Calculated properties

Task: estimate the DFT (r2SCAN) result for Ba2AuO4 (I4/mmm).
Answer: enthalpy of formation -1.83 eV per atom

Task: estimate the PET-MAD-S 1.6 (machine-learned potential) result for SrPtH2 (R-3m).
Answer: enthalpy of formation -0.64 eV per atom